{"formula": "hexagonal TiIrP", "sg": "P6̄2m", "xc": "DFT (PBEsol)", "bulk modulus [GPa]": 245}